Simulation summary

[HSE] InPbSb (space group P63mc): C44 = 24.03 GPa, Hill-averaged Poisson ratio = 0.219, longitudinal sound speed in the polycrystalline material = 2.353 km s⁻¹, aggregate shear-wave velocity V_S = 1.411 km s⁻¹, Debye temperature from elastic constants = 146.3 K
[MACE-MPA-0 (machine-learned potential)] La2SnSe (space group P4/mmm): C44 = 22.71 GPa, Hill-averaged Poisson ratio = 0.269, longitudinal sound speed in the polycrystalline material = 3.925 km s⁻¹, aggregate shear-wave velocity V_S = 2.206 km s⁻¹, Debye temperature from elastic constants = 229.8 K
[PET-MAD-S 1.6+D3(BJ) (machine-learned potential)] SrMgNBr (space group R-3m): C44 = 32.94 GPa, Hill-averaged Poisson ratio = 0.241, longitudinal sound speed in the polycrystalline material = 5.090 km s⁻¹, aggregate shear-wave velocity V_S = 2.974 km s⁻¹, Debye temperature from elastic constants = 366.3 K
[PET-OMAD-S (machine-learned potential)] CuIn2AsTe2 (space group I-4m2): C44 = 28.17 GPa, Hill-averaged Poisson ratio = 0.323, longitudinal sound speed in the polycrystalline material = 3.613 km s⁻¹, aggregate shear-wave velocity V_S = 1.849 km s⁻¹, Debye temperature from elastic constants = 200.1 K
[PET-OMat-S (machine-learned potential)] SrMg2PAs (space group P3m1): C44 = 41.63 GPa, Hill-averaged Poisson ratio = 0.204, longitudinal sound speed in the polycrystalline material = 5.502 km s⁻¹, aggregate shear-wave velocity V_S = 3.356 km s⁻¹, Debye temperature from elastic constants = 380.0 K
[r²SCAN] Cs2SiH6 (space group Fm-3m): C44 = 9.09 GPa, Hill-averaged Poisson ratio = 0.291, longitudinal sound speed in the polycrystalline material = 3.037 km s⁻¹, aggregate shear-wave velocity V_S = 1.648 km s⁻¹, Debye temperature from elastic constants = 212.0 K
[SevenNet-0 (machine-learned potential)] CsCaCO3F (space group P-6m2): C44 = 17.13 GPa, Hill-averaged Poisson ratio = 0.333, longitudinal sound speed in the polycrystalline material = 4.438 km s⁻¹, aggregate shear-wave velocity V_S = 2.221 km s⁻¹, Debye temperature from elastic constants = 289.6 K
[PET-MAD-S 1.6 (machine-learned potential)] ZrPt2Ga (space group P63/mmc): C44 = 60.62 GPa, Hill-averaged Poisson ratio = 0.329, longitudinal sound speed in the polycrystalline material = 4.447 km s⁻¹, aggregate shear-wave velocity V_S = 2.245 km s⁻¹, Debye temperature from elastic constants = 289.9 K
[SevenNet-0 (machine-learned potential)] TaCu2 (space group I4/mmm) (remark: doubtful: it relaxed to a cell whose proportions differ from the given one's by over 8%): C44 = 81.58 GPa, Hill-averaged Poisson ratio = 0.349, longitudinal sound speed in the polycrystalline material = 3.903 km s⁻¹, aggregate shear-wave velocity V_S = 1.878 km s⁻¹, Debye temperature from elastic constants = 260.4 K
[MACE-MPA-0 (machine-learned potential)] TaW2Ru2 (space group I4/mmm): C44 = 101.2 GPa, Hill-averaged Poisson ratio = 0.415, longitudinal sound speed in the polycrystalline material = 4.441 km s⁻¹, aggregate shear-wave velocity V_S = 1.690 km s⁻¹, Debye temperature from elastic constants = 229.3 K
[PET-OMat-S (machine-learned potential)] HfZrRuN3 (space group P3m1): C44 = 162.9 GPa, Hill-averaged Poisson ratio = 0.278, longitudinal sound speed in the polycrystalline material = 6.479 km s⁻¹, aggregate shear-wave velocity V_S = 3.595 km s⁻¹, Debye temperature from elastic constants = 534.8 K
[MACE-MPA-0 (machine-learned potential)] AgMn2GaTe4 (space group I-42m) (remark: not the ground state): C44 = 18.43 GPa, Hill-averaged Poisson ratio = 0.348, longitudinal sound speed in the polycrystalline material = 3.289 km s⁻¹, aggregate shear-wave velocity V_S = 1.586 km s⁻¹, Debye temperature from elastic constants = 166.9 K
[r²SCAN] HfAg2 (space group P4/nmm): C44 = 62.72 GPa, Hill-averaged Poisson ratio = 0.339, longitudinal sound speed in the polycrystalline material = 3.764 km s⁻¹, aggregate shear-wave velocity V_S = 1.857 km s⁻¹, Debye temperature from elastic constants = 233.1 K
[PET-OMAD-S (machine-learned potential)] Hf2Pt2TlSb (space group I-42d): C44 = 70.14 GPa, Hill-averaged Poisson ratio = 0.311, longitudinal sound speed in the polycrystalline material = 4.026 km s⁻¹, aggregate shear-wave velocity V_S = 2.108 km s⁻¹, Debye temperature from elastic constants = 253.9 K
[MACE-MPA-0 (machine-learned potential)] Zr4NiGa (space group I422): C44 = 39.54 GPa, Hill-averaged Poisson ratio = 0.357, longitudinal sound speed in the polycrystalline material = 4.543 km s⁻¹, aggregate shear-wave velocity V_S = 2.143 km s⁻¹, Debye temperature from elastic constants = 266.5 K
[SevenNet-l3i5 (machine-learned potential)] Ir5Ru3 (space group P4/mmm): C44 = 174.7 GPa, Hill-averaged Poisson ratio = 0.337, longitudinal sound speed in the polycrystalline material = 5.260 km s⁻¹, aggregate shear-wave velocity V_S = 2.607 km s⁻¹, Debye temperature from elastic constants = 359.0 K
[LDA+SOC] Th2As2Se (space group P-3m1): C44 = 40.93 GPa, Hill-averaged Poisson ratio = 0.404, longitudinal sound speed in the polycrystalline material = 3.595 km s⁻¹, aggregate shear-wave velocity V_S = 1.443 km s⁻¹, Debye temperature from elastic constants = 164.2 K
[GGA-PBEsol] HgZn5S3Te3 (space group P3m1): C44 = 17.73 GPa, Hill-averaged Poisson ratio = 0.327, longitudinal sound speed in the polycrystalline material = 3.874 km s⁻¹, aggregate shear-wave velocity V_S = 1.965 km s⁻¹, Debye temperature from elastic constants = 226.1 K
[GGA-PBEsol] Zn6HfO8 (space group Fm-3m): C44 = 71.48 GPa, Hill-averaged Poisson ratio = 0.335, longitudinal sound speed in the polycrystalline material = 5.561 km s⁻¹, aggregate shear-wave velocity V_S = 2.768 km s⁻¹, Debye temperature from elastic constants = 420.5 K
[PET-OMat-S (machine-learned potential)] Ti2AgZn (space group I4/mmm): C44 = 71.95 GPa, Hill-averaged Poisson ratio = 0.349, longitudinal sound speed in the polycrystalline material = 4.586 km s⁻¹, aggregate shear-wave velocity V_S = 2.207 km s⁻¹, Debye temperature from elastic constants = 290.0 K
[MACE-MPA-0 (machine-learned potential)] Hf4RhZn (space group P4/mmm): C44 = 68.12 GPa, Hill-averaged Poisson ratio = 0.338, longitudinal sound speed in the polycrystalline material = 4.059 km s⁻¹, aggregate shear-wave velocity V_S = 2.008 km s⁻¹, Debye temperature from elastic constants = 250.5 K
[PET-OMat-S (machine-learned potential)] HfZr2Cu (space group P4/mmm): C44 = 67.37 GPa, Hill-averaged Poisson ratio = 0.294, longitudinal sound speed in the polycrystalline material = 4.410 km s⁻¹, aggregate shear-wave velocity V_S = 2.382 km s⁻¹, Debye temperature from elastic constants = 291.5 K
[PET-OMat-S (machine-learned potential)] LaNiGe (space group I41md): C44 = 23.41 GPa, Hill-averaged Poisson ratio = 0.373, longitudinal sound speed in the polycrystalline material = 4.067 km s⁻¹, aggregate shear-wave velocity V_S = 1.831 km s⁻¹, Debye temperature from elastic constants = 222.0 K
[MACE-MPA-0 (machine-learned potential)] BeZn4S4Te (space group R3m): C44 = 21.90 GPa, Hill-averaged Poisson ratio = 0.321, longitudinal sound speed in the polycrystalline material = 4.821 km s⁻¹, aggregate shear-wave velocity V_S = 2.475 km s⁻¹, Debye temperature from elastic constants = 301.0 K
[PET-OMat-S (machine-learned potential)] ReFePd (space group P3m1) (remark: not the ground state): C44 = 92.64 GPa, Hill-averaged Poisson ratio = 0.257, longitudinal sound speed in the polycrystalline material = 4.819 km s⁻¹, aggregate shear-wave velocity V_S = 2.755 km s⁻¹, Debye temperature from elastic constants = 382.3 K
[SevenNet-0 (machine-learned potential)] NiRh2Zn3 (space group P4/mmm): C44 = 80.76 GPa, Hill-averaged Poisson ratio = 0.356, longitudinal sound speed in the polycrystalline material = 5.150 km s⁻¹, aggregate shear-wave velocity V_S = 2.434 km s⁻¹, Debye temperature from elastic constants = 342.8 K
[SevenNet-l3i5 (machine-learned potential)] Ru5GeSi4 (space group P4/mmm): C44 = 41.74 GPa, Hill-averaged Poisson ratio = 0.407, longitudinal sound speed in the polycrystalline material = 6.104 km s⁻¹, aggregate shear-wave velocity V_S = 2.414 km s⁻¹, Debye temperature from elastic constants = 346.4 K
[PET-OMAD-S (machine-learned potential)] Hg5SSe4 (space group R3m): C44 = 11.54 GPa, Hill-averaged Poisson ratio = 0.378, longitudinal sound speed in the polycrystalline material = 2.941 km s⁻¹, aggregate shear-wave velocity V_S = 1.304 km s⁻¹, Debye temperature from elastic constants = 144.1 K
[PET-MAD-S 1.6 (machine-learned potential)] Zn2LaPtGa (space group I4mm): C44 = 22.70 GPa, Hill-averaged Poisson ratio = 0.402, longitudinal sound speed in the polycrystalline material = 3.580 km s⁻¹, aggregate shear-wave velocity V_S = 1.450 km s⁻¹, Debye temperature from elastic constants = 181.8 K
[PET-OMAD-S (machine-learned potential)] Ta2W (space group I4/mmm): C44 = 54.81 GPa, Hill-averaged Poisson ratio = 0.376, longitudinal sound speed in the polycrystalline material = 3.943 km s⁻¹, aggregate shear-wave velocity V_S = 1.758 km s⁻¹, Debye temperature from elastic constants = 229.8 K
[HSE] AgRhCuSi (space group F-43m): C44 = 48.30 GPa, Hill-averaged Poisson ratio = 0.431
[vdW-DF3-opt2] Rb2Ag2SeTe (space group P-6m2): C44 = 13.69 GPa, Hill-averaged Poisson ratio = 0.264, longitudinal sound speed in the polycrystalline material = 3.080 km s⁻¹, aggregate shear-wave velocity V_S = 1.744 km s⁻¹, Debye temperature from elastic constants = 182.7 K